Simulation summary

According to PBEsol on HSE06 geometries, Zr on La's site next to interstitial H in hexagonal La2O3 (P-3m1) (charge +1, spin 1/2, about C1 symmetry, nucleus: Zr with 5 O at 2.05 to 2.22 Å and 1 H at 2.42 Å, part of the defect, 2.42 Å from the atom with the most spin) (remark: hardly checked against measurements for such a metal; this charge is never the stable one; much of the isotropic part may be the PAW potential's error; the isotropic part is numerically unsure by about 3 MHz; the orbital term is left out, and may be large; the isotropic part lacks core polarization) has a ⁹¹Zr isotropic hyperfine coupling constant of -187 MHz.

According to HSE06 on r2SCAN geometries, an O atom (bonded to 2 Ga and 1 Zn; 2.70 Å from the defect) at interstitial H (charge -1; as a hydroxyl; nearest metals Zn at 2.2 Å, Zn at 2.3 Å, Ga at 2.4 Å, Ga at 2.5 Å and Zn at 2.6 Å) in non-crystalline Ga-Zn oxide of metal composition Ga:Zn = 1:1 (remark: such values missed their lab check; a learned potential made the glass; metals trap two of the electrons; includes a lasting rearrangement of the glass; the sign means little, as η is near 1) has a ¹⁷O C_Q of -5.39 MHz.

According to binary-encounter-Bethe (BEB) theory on G0W0 levels//ωB97X-D3(BJ), gaseous FeBr(CO) (name: bromo(carbonyl)iron) (remark: not checked against measurements) has an electron-impact ionization rate constant (Maxwellian EEDF, Te = 2 eV) of 4.3e-16 m³/s, an electron-impact ionization rate constant (Maxwellian EEDF, Te = 3 eV) of 3e-15 m³/s, an electron-impact ionization rate constant (Maxwellian EEDF, Te = 5 eV) of 1.7e-14 m³/s and an electron-impact ionization rate constant (Maxwellian EEDF, Te = 10 eV) of 7.8e-14 m³/s.

According to r2SCAN+rVV10, Zr(NMe2)4 adsorbed on bare Pt(111) (coverage 0.94 per nm², intact) (remark: this method missed its lab check) has an adsorption energy, defined as E(adsorbate/surface) − E(surface) − E(free adsorbate) of -4.35 eV.

According to DFT-r2SCAN, a native F interstitial complexed with the Ca vacancy in fluorite CaF₂ (most stable configuration of each charge state) (remark: not checked against measurements) has a double acceptor level (2-/-) above Ev of 1.22 eV, a rate of change with pressure of ET − EV for the (-1/-2) level of 41 meV/GPa and a pressure dependence of the (-1/-2) level depth below EC, d(EC − ET)/dP of 26 meV/GPa.

According to ωB97M-V/C-PCM//B3LYP-D4, the cleavage of the In–O bond by aqueous OH⁻ in the InF₂(H₂O)-OIn(OH)₂(H₂O) cluster model of In₂O₃ (3 more waters included explicitly, 1 mol dm⁻³ etchant, proceeds by hydrolysis) (remark: this method missed its lab check; includes the metal's uptake of water; the metal may hold too few waters; forms with a further bridge, which can be much lower, were left out) has a Gibbs free energy change from the separated reactants to the product complex at 25 °C of -110.2 kJ mol⁻¹.

According to r2SCAN+rVV10//rev-vdW-DF2, the reaction Ti(CH₃)Cl₃* → TiCl₃* + CH₃* on Si-terminated C54-TiSi₂(111) precovered with 17.6 H per nm² (surface cell area 1.36 nm²) (remark: the same calculation in rev-vdW-DF2 missed its lab check on clean surfaces' barriers; the surface itself rearranges; the layer rearranges into a higher form than its reference, and a lower one may exist; it may split as it lands; the layer has a lower arrangement that the search missed; the barrier may be far too high, as the path may not begin at the reactant's lowest pose; the search may have missed a lower arrangement of the layer; may include a further rebuilding of the surface; only an estimate, as no saddle converged) has a reaction barrier measured from the adsorbed reactant of 0.81 eV.

At the LAK on r2SCAN geometries level, an O atom (bonded to 4 In at 2.15 to 2.21 Å) in non-crystalline In-Ga oxide of metal composition In:Ga = 3:1 (defect-free, melt-quenched sample 5) (remark: such values missed their lab check; a learned potential made the glass) shows a ¹⁷O C_Q of -1.66 MHz.